Simulation summary

1. initially clean amorphous Al$_{2}$O$_{3}$ after adsorption of 9.9 HBr/nm², 1.11 nm² cell: r2SCAN+rVV10 (remark: a rebuilt layer, which a real surface needn't reach; from a provisional projection; one patch of a glass that a learned potential made) mean ICOHP in the unmodified structure for the back bonds to O that remain intact when surface Al binds 3 added Br and is lifted -7.52 eV, average ICOHP of the intact Al–O back bonds after modification for a lifted surface Al atom bonded to 3 added Br -4.89 eV